First-principles data

crystal & symmetry & system & theory & result \\
\hline
GeSi4C & Imm2 & +2.4% uniaxial strain along [010] & GGA-PBEsol & cell volume per atom 17 Å³ per atom \\
Al$_{4}$B$_{3}$P$_{3}$As$_{4}$ & No. 160 & +1.5% strain applied along the [0001] axis & r²SCAN & average transverse strain -0.300 % \\